Calculated properties

Calculations on Ti3Cu2Ga (101) (space group P4/mmm, #123) (10.8 Å film) with HSE12s yield a WF of 3.84 eV.
Calculations on the (100) surface of BZrN2Cl (space group I-4m2) (7.8 Å film) with GGA-PBEsol yield a surface energy of 0.69 J/m^2.
With BEEF-vdW, we obtain for Ge substituting for Ga in a sheet of GaAlSe3 (1 in 6) (remark: doubtful) an EA of 5.12 eV.
Calculations on Lu5ScIrO12 (space group P1, #1) with MACE-MPA-0+D3(BJ) (machine-learned potential) yield a speed of sound (shear waves, polycrystal) of 2.719 km s⁻¹ and a Debye temperature derived from elastic moduli of 391.1 K.
With r²SCAN, we obtain for the neutral O_i defect in YCuAs2 (space group C2/m, #12) (32-atom cell) an average DOS within approximately ±0.4 eV of the Fermi level of 0.149 states/eV per atom.
With r2SCAN+rVV10, we obtain for Ba2TaNbO6 (space group Fm-3m) a mean atomic volume of 13.7 Å³ per atom.
Calculations on the C_B defect in ordered Sr0.5Ca0.5Pt4B (space group P6/mmm, #191) (25% C) with HLE17 yield an average DOS within approximately ±0.4 eV of the Fermi level of 0.353 states/eV per atom.
With WC, we obtain for a neutral Li interstitial in Sn3GeO8 (space group Immm) (24-atom cell, from the pure elements) (remark: doubtful: it includes the strain energy of another functional's geometry) a defect formation enthalpy ΔHf of -0.68 eV.
With HISS, we obtain for TiTa5 (001) (space group P2_1/m, #11) (16.0 Å film) a calculated bandgap of 0.00 eV.
Calculations on Li substituting for Cu in LaYPdCu (space group F-43m) (1 in 8) with GGA-PBEsol yield an average DOS within approximately ±0.4 eV of the Fermi level of 0.792 states/eV per atom.
With r²SCAN, we obtain for the neutral V_Ag defect in Pd3Ag (space group Cmmm, #65) (32-atom cell) a mean radial displacement of the defect's first coordination shell (positive outward) of -0.053 Å and a maximum change in position of a host atom of 0.091 Å.
Calculations on a sheet of AsO2 (space group Pnma) (1 layer) with SevenNet-0+D3(BJ) (machine-learned potential) yield a formation energy per atom of -1.03 eV atom⁻¹.
With PBEsol+DMFT, we obtain for TaMnRuGa (space group F-43m) a largest screened d-shell local moment in the paramagnetic phase of 1.097 Bohr magnetons and a largest instantaneous d-electron local moment of 2.159 Bohr magnetons.
Calculations on YAuBi2 (space group C2/m, #12) with BEEF-vdW yield an average DOS within approximately ±0.4 eV of the Fermi level of 0.484 states/eV per atom.
With GGA-PBEsol, we obtain for the neutral V_Mn defect (site 1 of 3) in Mn5Co6Ge (space group Immm, #71) (24-atom cell) an average DOS within approximately ±0.4 eV of the Fermi level of 0.884 states/eV per atom, a DOS spin polarization near EF of 54.12 %, a net spin magnetization integrated over the cell of 35.29 Bohr magnetons and a largest single-site spin moment (m_max) of 2.696 Bohr magnetons.
Calculations on RbBaBr3 (100) (space group Pmmn, #59) (12.2 Å film) with PBEsol+D3(BJ) yield an ionisation energy of 4.96 eV.